r2SCAN+DMFT at 600 K with no U on the anions, paramagnetic, from the conductivity under 0.5 eV predicts that Sr3RuO5 [P4/mmm, #123] (double counting: following, bands: r2scan, kelvin: 600, wavelength: 633) has a DMFT plasma frequency from the optical conductivity below 0.5 eV of 2.56 eV. r2SCAN+DMFT at 600 K with no U on the anions, paramagnetic, from the conductivity under 0.5 eV predicts that Nb3V3O8 [Cm, #8] (remark: as a metal, which may be false) has a DMFT plasma frequency from the optical conductivity below 0.5 eV of 1.42 eV. r2SCAN+DMFT at 600 K with U = 5.6 eV and a fixed double counting, paramagnetic, from the conductivity under 0.5 eV predicts that SrLa3Mn4Sn4 [P4/nmm, #129] (u: 5.6, double counting: fixed, bands: r2scan, kelvin: 600, wavelength: 5000) has a DMFT plasma frequency from the optical conductivity below 0.5 eV of 2.40 eV. r2SCAN+DMFT at 600 K with no U on the anions, paramagnetic, from the conductivity under 0.5 eV gives Ni10Ge2SbO16 [R-3m, #166] (double counting: following, bands: r2scan, kelvin: 600, wavelength: 5000) a DMFT plasma frequency from the optical conductivity below 0.5 eV of 1.98 eV. r2SCAN+DMFT at 600 K with no U on the anions, paramagnetic, from the conductivity under 0.5 eV predicts that Mg3AlHfTi3N8 [R-3m, #166] (double counting: following, bands: r2scan, kelvin: 600, wavelength: 5000) has a DMFT plasma frequency from the optical conductivity below 0.5 eV of 3.02 eV. r2SCAN+DMFT at 600 K with no U on the anions, paramagnetic, from the conductivity under 0.5 eV gives Nd3Ni2B2N3 [I4/mmm, #139] a DMFT plasma frequency from the optical conductivity below 0.5 eV of 4.43 eV. r2SCAN+DMFT at 600 K with no U on the anions, paramagnetic, from the conductivity under 0.5 eV predicts that Ti2NbO6 [I41/amd, #141] (double counting: following, bands: r2scan, kelvin: 600, wavelength: 633) has a DMFT plasma frequency from the optical conductivity below 0.5 eV of 2.40 eV. r2SCAN+DMFT at 600 K with no U on the anions and a fixed double counting, paramagnetic, from the conductivity under 0.5 eV predicts that CsCo2S2 [I4/mmm] (double counting: fixed, bands: r2scan, kelvin: 600, wavelength: 5000) has a DMFT plasma frequency from the optical conductivity below 0.5 eV of 2.64 eV. r2SCAN+DMFT at 600 K with no U on the anions and a fixed double counting, paramagnetic, from the conductivity under 0.5 eV predicts that Mg7Ti9N16 [R-3m, #166] (double counting: fixed, bands: r2scan, kelvin: 600, wavelength: 5000) has a DMFT plasma frequency from the optical conductivity below 0.5 eV of 2.80 eV. r2SCAN+DMFT at 600 K with no U on the anions, paramagnetic, from the conductivity under 0.5 eV gives orthorhombic lutetium nickelate (double counting: following, bands: r2scan, kelvin: 600, wavelength: 5000) a DMFT plasma frequency from the optical conductivity below 0.5 eV of 2.41 eV. r2SCAN+DMFT at 600 K with no U on the anions, paramagnetic, from the conductivity under 0.5 eV gives CrTiN2 [R-3m] (double counting: following, bands: r2scan, kelvin: 600, wavelength: 5000) a DMFT plasma frequency from the optical conductivity below 0.5 eV of 3.28 eV. r2SCAN+DMFT at 600 K with a fixed double counting, paramagnetic, from the conductivity under 0.5 eV predicts that Re6OsIr [P-6m2] (double counting: fixed, kelvin: 600, wavelength: 633) has a DMFT plasma frequency from the optical conductivity below 0.5 eV of 6.89 eV. r2SCAN+DMFT at 600 K with a fixed double counting, paramagnetic, from the conductivity under 0.5 eV predicts that Pr2Co2Al [C2/c] (double counting: fixed, bands: r2scan, kelvin: 600, wavelength: 5000) has a DMFT plasma frequency from the optical conductivity below 0.5 eV of 3.87 eV.